Simulation summary

At the r²SCAN level, Ca2Au5Zn4 (space group Immm) shows a hyperbolic bandwidth of 0.00 eV and an average interband dielectric loss factor ε″ over the 800–2500 nm band of 45.
At the r²SCAN level, LaZrP2 (space group R-3m) shows a B_0 of 105 GPa.
According to r²SCAN, LaCm2N3 (space group C2/m) has a free-carrier plasma frequency of 1.28 eV, a r.m.s. Fermi speed of 3.97 ×10⁵ m/s, a product of resistivity and mean free path of 125 ×10⁻¹⁶ Ω m², a minimum unscreened plasma frequency of 1.26 eV, a max. plasma freq. of 1.32 eV and a resistivity–mean free path product along the best axis of 120 ×10⁻¹⁶ Ω m².
At the HSE06 level, hexagonal Mo1 Se4 V1 (space group P-6m2) shows a calculated band gap of 0.30 eV.
At the r²SCAN level, monoclinic K4 O17 Pa3 Si4 (space group C2/m) shows a V_zz at the Si nucleus of 1.93 ×10²¹ V/m² and an EFG asymmetry parameter η at the Si site of 0.54.
According to r²SCAN+rVV10, triclinic O7 Se2 U1 (space group P-1) has an energy above the ground-state hull of 2 meV atom⁻¹, a cohesive energy E_c of 4.92 eV atom⁻¹, a mass density of 5.06 g cm⁻³ and an E_form (SOC) of -1.796 eV atom⁻¹.
At the HSE06 level, cubic Ba2 Ce1 O6 Pa1 (space group Fm-3m) shows a calculated band gap of 2.34 eV.
At the r²SCAN+U level, monoclinic Eu1 O7 Si2 V1 (space group C2) shows a heat of formation of -3.05 eV atom⁻¹.
At the r²SCAN level, tetragonal Ga1 Mn1 Ti2 (space group P4/mmm) shows a 400–700 nm absorption cross section per volume of a sphere in water in the small-particle limit of 7.2 μm²/μm³ and a 700–1350 nm absorption cross section per volume of a sphere in water in the small-particle limit of 3.0 μm²/μm³.
According to HSE06, Sr4N2ClF (space group R-3m) has a calculated min. direct gap of 2.86 eV and a calculated E_gap with SO coupling of 2.72 eV.
According to HSE06, Ca2AlTiO5 (space group Cc) has a largest unsigned sphere-projected magnetic moment among titanium sites of 0.66 Bohr magnetons.
At the r²SCAN level, orthorhombic Pt2 Sr1 Zn5 (space group Immm) shows a N_4d(E_F) of Sr in states/(eV·Sr atom) of 0.76, a N_5d(E_F) of Pt in states/(eV·Pt atom) of 0.21 and a N_3d(E_F) of Zn in states/(eV·Zn atom) of 0.008.
At the r²SCAN+U level, TlNpPuO6 (space group C2/m) shows a mean atomic volume of 19.3 Å³ per atom.
At the r²SCAN+rVV10 level, triclinic C24H18N6O2 (space group P-1) shows a mean C Bader volume of 9.5 Å³, a mean H Bader volume of 5.5 Å³, a mean O Bader volume of 17.6 Å³ and a mean N Bader volume of 14.8 Å³.
At the r²SCAN+rVV10 level, triclinic C12H24N10O8Zn (space group P-1) shows an elastic constant C44 of 3.5 GPa, an elastic constant C55 of 10.5 GPa, an elastic constant C66 of 9.0 GPa, an elastic constant C14 of 1.2 GPa, an elastic constant C15 of 5.2 GPa and an elastic constant C16 of 10.8 GPa.
At the HSE06 level, orthorhombic Cd1 Ga1 Rb2 Sb2 (space group Ibam) shows a calculated band gap of 0.00 eV.